{"compound": "Cu2HgSiSTe2Se", "space_group": "Cm, monoclinic", "method": "LDA", "mixing energy relative to Cu2HgSiSSe3 and Cu2HgSiSTe3 in the Cm structure [meV atom⁻¹]": 17.46}